First-principles data

## monoclinic hafnium(IV) oxide (space group P2$_1$/c), Si at the Hf position next to a missing O atom, q = -1, 3-coordinate O site, point group C1
HSE06 at r²SCAN's lattice results
mean Si–O distance (defect Si to 2 O neighbours): 1.714 Å